First-principles data

Q: What does r2SCAN give for La₃AgO₆ (No. 10)?
A: The formation energy per atom is -2.88 eV per atom.

Task: estimate the r2SCAN result for FePtSi (No. 62).
Answer: formation energy per atom -0.42 eV per atom

Q: What does r2SCAN give for Be2Si2C3 (I-4m2)?
A: The formation energy per atom is -0.12 eV per atom.

Q: What does r2SCAN+rVV10 give for KPaAs₂ (No. 166)?
A: The formation energy per atom is -1.00 eV per atom.

Task: estimate the r2SCAN result for NaAuIn3Bi (Cmcm).
Answer: formation energy per atom -0.24 eV per atom

Task: estimate the r2SCAN+rVV10 result for Rb2CuAs (Cmcm).
Answer: formation energy per atom -0.41 eV per atom

Q: What does r2SCAN+rVV10 give for NaSr₂Ni₂Zn (No. 164)?
A: The formation energy per atom is -0.09 eV per atom.

Q: What does r2SCAN give for W₂CoIr₃ (No. 11)?
A: The formation energy per atom is -0.23 eV per atom.

Task: estimate the r2SCAN+rVV10 result for MgAl₂Se₄ (No. 82).
Answer: formation energy per atom -1.15 eV per atom

Q: What does r2SCAN+rVV10 give for Ru₂VIn (No. 225)?
A: The formation energy per atom is -0.23 eV per atom.

Q: What does r2SCAN give for Ta₁₄O₁₇ (No. 139)?
A: The formation energy per atom is -2.31 eV per atom.

Task: estimate the r2SCAN result for Ca₄IrO₆ (No. 167).
Answer: formation energy per atom -2.60 eV per atom

Task: estimate the r2SCAN result for RuOsSi₄ (No. 8).
Answer: formation energy per atom -0.45 eV per atom

Q: What does r2SCAN give for CaGeN₂ (No. 122)?
A: The formation energy per atom is -0.80 eV per atom.

Q: What does r2SCAN give for LiWIn26P26 (Cm)?
A: The formation energy per atom is -0.27 eV per atom.

Q: What does HSE06 give for Ag₂CuPS₄ (No. 121)?
A: The formation energy per atom is -0.27 eV per atom.

Task: estimate the PBEsol result for Ra₄Sb₃ (No. 220).
Answer: formation energy per atom -0.89 eV per atom

Q: What does r2SCAN give for cubic GeTe (Fm-3m)?
A: The formation energy per atom is 0.00 eV per atom.
Experimentally, GeTe (R3m) has a formation enthalpy of -7.8 kcal/mol (298 K).

Q: What does r2SCAN+rVV10 give for ZnVReO₇ (No. 147)?
A: The formation energy per atom is -2.01 eV per atom.

Q: What does r2SCAN give for Sc₂Hf₄Re₉Al₃ (No. 166)?
A: The formation energy per atom is -0.50 eV per atom.

Q: What does r2SCAN give for Ti₂BN (No. 186)?
A: The formation energy per atom is -1.40 eV per atom.

Q: What does r2SCAN+rVV10 give for TlGeCl3 (Pna21)?
A: The formation energy per atom is -1.08 eV per atom.

Q: What does r2SCAN+rVV10 give for Nb₄In₂SnB₂ (No. 187)?
A: The formation energy per atom is -0.43 eV per atom.

Q: What does r2SCAN give for Sr₃Ru₈Sb₈ (No. 123)?
A: The formation energy per atom is -0.35 eV per atom.

Q: What does r2SCAN+U give for LiBa₈Mg₂MnMo₄O₂₄ (No. 139)?
A: The formation energy per atom is -2.76 eV per atom.

Q: What does r2SCAN give for MnAg₃In₂ (No. 6)?
A: The formation energy per atom is -0.02 eV per atom.

Task: estimate the r2SCAN result for Mg₂SnSiN₄ (No. 121).
Answer: formation energy per atom -0.86 eV per atom

Task: estimate the r2SCAN result for Ca₃NF₃ (No. 221).
Answer: formation energy per atom -3.08 eV per atom

Q: What does r2SCAN+rVV10 give for PbBi (No. 63)?
A: The formation energy per atom is 0.06 eV per atom.

Task: estimate the r2SCAN+rVV10 result for ScGaHfSe4 (P21/m).
Answer: formation energy per atom -1.37 eV per atom

Q: What does HSE06 give for BaB₅C₂N₂H₃ (No. 8)?
A: The formation energy per atom is -0.63 eV per atom.

Task: estimate the r2SCAN+U result for MoO2 (I41/amd).
Answer: formation energy per atom -1.91 eV per atom
When MoO2 (monoclinic, P21/c) is measured, the formation enthalpy is -589 kJ/mol, or -2.03 eV/atom.